Compound	Space group	System	Theory	Cell efficiency in sunlight [%]	Open-circuit voltage in sunlight [V]	Short-circuit current per watt in sunlight [mA/W]	Fill factor in sunlight [%]
CdZnSe2	P-4m2	light: sun, lifetime: 1, gap: HSE06, bands: semilocal	a photovoltaic cell's simulation (drift-diffusion, with HSE06's gap and AMSET on r²SCAN's bands)	18.0	1.13	194	82
RuSSb	P2$_{1}$/c, no. 14	light: sun, lifetime: 1, gap: G0W0, bands: semilocal	a photovoltaic cell's simulation (drift-diffusion, with G0W0's gap and AMSET on r²SCAN's bands)	14.1	0.68	272	76